HSE06 predicts that BaSr(CN2)Br2 (Cm) has a computed bandgap of 5.0 eV.

r²SCAN+rVV10 gives KPb2PuBr8 (P2/m) a Pu spin moment magnitude (with SOC) of 4.63 μB and a total spin mag. moment incl. SO coupling of 4.85 μB per formula unit.

r2SCAN gives Ca3Cu7Al2 (R-3m) a second-order elastic constant C11 of 115 GPa, a second-order elastic constant C12 of 63.2 GPa, a second-order elastic constant C13 of 54.6 GPa, a second-order elastic constant C33 of 151 GPa, a second-order elastic constant C44 of 32.9 GPa and a second-order elastic constant C14 of 8.2 GPa.

r2SCAN gives UOS (P4/nmm) an ε″ (interband, 3 eV) of 5.5 and an ε″ (interband, 5 eV) of 4.5.

r2SCAN gives La2ScPd2 (P4/mbm) an ε″ (interband, 0.5 eV) of 73, an ε″ (interband, 0.75 eV) of 43, an ε″ (interband, 1 eV) of 40, an ε″ (interband, 1.25 eV) of 33, an ε″ (interband, 1.5 eV) of 23 and an ε″ (interband, 2 eV) of 15.

r2SCAN gives CaLaPd2Pt6B2 (P6/mmm) a DOS at EF of 0.32 per eV per atom.

r²SCAN shifted to the HSE06 gap gives NaBiCrMoO8 (I-4) a refractive index at 589 nm (E ⊥ c) of 2.53 and an index of refraction along c at a wavelength of 589 nm of 2.34.

r²SCAN+rVV10 gives Sr6Se5 (C2/m) a shortest Sr–Se bond length of 3.11 Å.